Computed values

DD-PBE0 on HSE06 geometries gives a Sc-for-Hf substitution in baddeleyite-type hafnium dioxide (charge 0, spin 1/2, about C1 symmetry, nucleus: O with 3 Hf at 2.03 to 2.16 Å, 2.77 Å from the atom with the most spin) (remark: a lower, rearranged state exists) an a_iso(¹⁷O) of -7.83 MHz, a uniaxial hyperfine constant b of the oxygen-17 nucleus (A∥ = a + 2b) of -9.45 MHz, a ¹⁷O NQCC of -1.22 MHz and an atomic spin population (Voronoi partitioning) of 0.054 electrons. DD-PBE0 on HSE06 geometries gives N on O's site next to N on O's site in alpha-quartz SiO2 (P3221) (charge +1, spin 1/2, about C1 symmetry, nucleus: O with 2 Si at 1.59 to 1.63 Å, 2.74 Å from the atom with the most spin) an a_iso(¹⁷O) of -5.40 MHz, a uniaxial hyperfine constant b of the oxygen-17 nucleus (A∥ = a + 2b) of -1.91 MHz, a ¹⁷O NQCC of -5.50 MHz and an atomic spin population (Voronoi partitioning) of 0.009 electrons.